1. Mg2WTeO8 [P2]: PET-OMat-S+D3(BJ) (machine-learned potential) mixing energy relative to MgWO4 and MgTeO4 in the P2/c structure 0.074 meV/atom